First-principles data

Task: estimate the MS1 result for Zr substituting for Rh in tetragonal RhSn2 [I4/mcm, tetragonal] (1/8 substitution) (remark: doubtful: it includes the strain energy of another functional's geometry).
Answer: substitution energy E_sub 0.73 eV